With DD-RSH-CAM, we obtain for K_Ba in alpha-BaSn(PO₄)₂ (remark: further charges may be stable) an ε(0/1-) − Ev of 2.45 eV and an Ec − ε(0/1-) of 6.06 eV.
With HSE06, we obtain for the C₁₁H₁₈CdO₁₀ (101) surface (space group P-1) (terminated by H (out of CdC₁₁H₅O₅), with a half-occupied layer of H, O, 2 H, 2 H, a half-occupied layer of H, 2 O, CdC₁₁H₄O₅ (out of CdC₁₁H₅O₅) and 3 H beneath, from the bulk band edges) a VBM depth below vacuum of 5.91 eV.
With r2SCAN, we obtain for the (0001) surface of TbRhIn (space group P-62m) (ending in Tb3Rh over Rh2In3) a work function Φ of 3.18 eV.
With HSE06, we obtain for the Hf₃SiO₈ (111) surface (space group P-43m) (O-terminated, with 3 O and Hf₃Si beneath, from the bulk band edges) a VBM depth below vacuum of 7.92 eV.
Calculations on the (110) surface of Ba9In4 (space group I4/m) (ending in Ba over In) with r2SCAN yield a work function Φ of 2.32 eV.
With r2SCAN, we obtain for the (101) facet of strontium cobalt arsenide SrCo₂As₂ (space group I4/mmm) (As-terminated, with Co beneath) a magnetization integrated within the sphere around each topmost Co atom of 1.55 Bohr magnetons.
Calculations on TaNS (space group R-3m) with r2SCAN+rVV10 yield an energy above the convex hull of 0.0 meV atom⁻¹, a cohesive energy per atom of 6.67 eV/atom, a volumetric mass density of 8.11 g cm⁻³ and a ΔHf (incl. SOC) of -1.263 eV/atom.
With HSE06, we obtain for interstitial vanadium diffusion in α-quartz germanium dioxide (space group P3₁21) (q=+2, unpaired electrons: 3) an Em along [0 0 1] of 0.31 eV.